DFT results

* C_3≡Si• defect near the interface of SiO2 on the polar faces of 4H-SiC, 0.8 Å into the 4H-SiC from interface 1, the Si face, (0001), of 4H-SiC against SiO2, total charge 0, reaction: Si-H → bare Si + H in a nearby bond: HISS (remark: one path at one site in one model; the bonds that change differ from those named; an end point may not be fully relaxed; a lower spin state wasn't relaxed; the same calculation in HSE06 missed its lab check) energy of the transition state relative to the neutral passivated site alone 4.23 eV